First-principles data

## triclinic C17H16O5 (P-1, #2)
r2SCAN+rVV10 results
formation enthalpy: -0.20 eV per atom